Calculated properties

SnGeSb2 (R-3m, No. 166)
functional: r²SCAN+rVV10
DOS(EF): 0.43 per eV per atom

lanthanum gold oxide (LaAuO2) (P63/mmc, No. 194)
functional: r2SCAN
average Bader volume of La: 19.4 Å³
average Bader volume of Au: 30.1 Å³
average Bader volume of O: 14.0 Å³

Sc-Mn-Al compound Sc2MnAl3 (P63/mmc, No. 194)
functional: r2SCAN
3d orbital population per Sc atom (occupied states): 1.9
occupied Sc 3d band center relative to the Fermi level: -1.59 eV
3d orbital population per Mn atom (occupied states): 5.6
occupied Mn 3d band center relative to the Fermi level: -2.97 eV
3p orbital population per Al atom (occupied states): 2.6
occupied Al 3p band center relative to the Fermi level: -3.14 eV

Y3Si2O6Cl5 (C2/m, No. 12)
functional: r2SCAN
bulk modulus of elasticity: 58.0 GPa

Pt4Ca2Ge3P (P-4m2, No. 115)
functional: r2SCAN
perceptual lightness L*: 79
CIE a*: 1
CIE b*: 12
colour coordinate C* (CIELAB): 12

Y2Pd4InSn3 (P-4m2)
functional: r2SCAN
Fermi-level density of states g(EF) in the presence of SOC: 0.48 per eV per atom

lithium calcium uranium sulfide (Li2Ca2US6) (C2/m, No. 12)
functional: r2SCAN
effective mass of holes in a direction inclined at 14° to [10−1]: 1.2 m₀
hole mass along the b-axis: 2.5 m₀
effective mass of holes in a direction inclined at 10° to [101]: 5.6 m₀

sodium calcium chloride (Na6CaCl8) (Fm-3m, No. 225)
functional: r2SCAN
average Bader volume of Na: 9.3 Å³
average Bader volume of Ca: 12.7 Å³
average Bader volume of Cl: 35.8 Å³